First-principles data

r2SCAN+U run on Mn2O6SbV (space group P2_1/c, no. 14) finished: density of states effective mass for electrons = 9.3 m_e, N_C (300 K) = 7.1e+20 cm^-3, energy separation to the next conduction band of the same spin = 0.00 eV, effective mass of a hole (m*_h) = 14 m_e, m_dh* = 15 m_e, effective density of states in the valence band at 300 K = 1.4e+21 cm^-3